DFT results

| Crystal | Space group | Case | Method | Remark | Result |
|---|---|---|---|---|---|
| NiNbSi | #131 | - | DFT (PBE) | without LO-TO splitting | highest zone-center phonon frequency 314 cm⁻¹ |
| SnSi₂Ge₃ | #156 | neutral Ge_Si center (site 1 of 2), 24-atom simulation cell | DFT (PBEsol) | - | density of states within about 0.4 eV of the Fermi level 0.092 states/eV per atom |